According to PET-MAD-S 1.6+D3(BJ) (machine-learned potential), a nanosheet of HfTiSiGeTe₈ has a mixing enthalpy ΔH_mix with respect to HfTiGe₂Te₈ and HfTiSi₂Te₈ in the same 2D structure of 2.115 meV per atom.